With DFT (LDA), we obtain for NaLiSe$_{2}$ (P$\bar{6}$m2) an E$_{form}$ of -0.84 eV per atom.